## KNa2Au3P2 (R-3m), +1.5% shear strain between [1-100] and [0001]
PET-MAD-S 1.6 (machine-learned potential) results
strain energy: 0.251 meV atom⁻¹
shear stress σ<sub>s</sub>: 0.235 GPa

## monoclinic Ir<sub>2</sub>SbAsSe<sub>2</sub> (#4), -1.5% [001] uniaxial strain
DFT (PBEsol) results
strain energy: 3.833 meV atom⁻¹
uniaxial tensile stress (negative in compression): -4.429 GPa